r²SCAN run on Tl2TiF6 (space group P-3m1) finished: VB1–VB2 splitting = 0.00 eV